Calculated properties

[LAK on r2SCAN+rVV10 geometries] hexagonal 2H-MoSe₂ (P63/mmc) with Mo sites 2% occupied by Ta (3.2×10²⁰ dopants/cm³), layered bulk crystal, periodic neutral dopants, pristine r2SCAN+rVV10 cell, no SOC (remark: not checked against measurements): energy of the conduction valley at 0.25 of the way from K to H relative to the band edge (undoped host) = 0.172 eV, change on doping in the energy of the conduction valley at 0.25 of the way from K to H relative to the band edge = 0.004 eV, depth of the valence valley at K below the valence band edge (undoped host) = 0.315 eV, change on doping in the depth of the valence valley at K below the valence band edge = -0.036 eV